DFT results

[r²SCAN with semicore states] low-density a-InGaZnO4 (ρ = 5.24 g/cm³), Zn atom (bonded to 4 O at 1.93 to 2.03 Å) (the lower in coupling of 2 such), quenched structure 5, no defects (remark: such values missed their lab check; a learned potential made the glass): ⁶⁷Zn NQCC (C_Q) = -20.2 MHz